When an F atom (bonded to C; F-C 1.32 Å; one of 2 alike) of intact adsorbed hexafluoroacetylacetone (enol) on (001)-oriented monoclinic HfO₂ after surface hydroxylation (7.6 × 10¹⁴ OH/cm² in bridging sites) (areal coverage of 0.95 per square nanometer) is calculated with PBEsol ΔSCF on r2SCAN+rVV10 geometries (remark: its lab check passed, but had no case like this; at best metastable, as a reacted form is lower), the core-level F 1s binding energy (from the vacuum level of the adsorbate-free surface, calibrated to one measured line) is 693.58 eV.